Calculated properties

According to DFT-HSE06, a neutral Mg-on-Ti antisite in MgTi4O8 (I-4m2) (26-atom cell, from the pure elements) (remark: doubtful: it includes the strain energy of another functional's geometry) has an E_f of -0.07 eV.

At the MACE-MPA-0 (machine-learned potential) level, Pd2AgSn (Fm-3m) shows a V/N of 17.3 Å³/atom.

According to AM05, an O_F center in barium hexafluoridorhodate(IV) (BaRhF₆) (R3̄m) (with 16.7% oxygen) has an electronic density of states near the Fermi level (within about 0.4 eV) of 0.533 states/eV per atom, a spin polarisation in the vicinity of the Fermi level of -21.78 %, a total magnetization of the cell of 0.528 μ_B and a max. atomic spin moment m_s of 0.263 μ_B.

At the PET-OMAD-S (machine-learned potential) level, Zn₂HgCdS₄ (I4̄) shows a G_Hill of 24.36 GPa, an E_VRH of 65.24 GPa, a maximum zone-centre vibrational frequency of the computational cell of 316.1 cm^-1, an enthalpy of mixing ΔH_mix from the I4̄2d end members HgZnS₂ and CdZnS₂ of 0.291 meV per atom, a ν_VRH of 0.339 and a speed of sound (longitudinal, polycrystalline) of 4.291 km s⁻¹.